[DD-PBE0 on HSE06 geometries] beta-gallium oxide, Hf_Ga–Zn_Ga center, charge +1, spin 1/2, on the Ga site with 4 O at a mean 1.84 Å and the Ga site with 6 O at a mean 2.00 Å, about C1 symmetry, nucleus: Ga with 4 O at 1.83 to 1.88 Å, 3.26 Å from the atom with the most spin (remark: the isotropic part lacks core polarization): isotropic ⁶⁹Ga hyperfine coupling a = -29.6 MHz, axial ⁶⁹Ga hyperfine coupling b (A∥ = a + 2b) = 0.48 MHz